| Compound | Symmetry | System | Method | Result |
|---|---|---|---|---|
| LaTa3O9 | Pnma | - | r2SCAN meta-GGA | bulk modulus 189 GPa |
| LaSn5 | Pmma | - | r2SCAN+rVV10 | volume 28 Å³/atom |
| Ca2Ga2O5 | Ima2 | - | r2SCAN meta-GGA | shear modulus 69 GPa; Young's modulus 178 GPa |
| Ti16Sn3VO40 | P1 | - | r2SCAN meta-GGA | volume 11 Å³/atom |
| Sc6Co5 | I4/mmm | (001) face | r2SCAN meta-GGA | work function 3.4 eV |
| Ba3NiO4 | R-3c | - | r2SCAN meta-GGA | density 6.02 g/cm³; energy above competing phases 40 meV/atom; cohesive energy 5.14 eV/atom |
| TaVO5 | P4/n | - | HSE06 hybrid DFT | calculated least direct gap 3.44 eV; calculated band gap with spin-orbit coupling 3.32 eV |
| Na2Ga2GeS6 | Fdd2 | - | r2SCAN meta-GGA | formation energy -1.0 eV/atom |
| hawleyite (CdS) | - | Na interstitial defect (Na_i) | r2SCAN meta-GGA | binding energy of one added Na atom -0.20 eV; voltage for one added Na atom -0.20 V; volume that one added Na atom takes up 23.6 Å³; change of the cell's net moment with one Na atom added 0.00 μB |
| Sm2(CN2)3 | C2/m | - | r2SCAN meta-GGA | shear modulus 40 GPa; Young's modulus 107 GPa |
| Sr4Ti3O10 | I4/mmm | interstitial Na | r2SCAN meta-GGA | volume that one added Na atom takes up 8.3 Å³; change of the cell's net moment with one Na atom added 0.00 μB |
| Sr2CoReO6 | I4/m | neutral O monovacancy (V_O) | r2SCAN meta-GGA | change of the net moment by a vacancy 2.42 μB |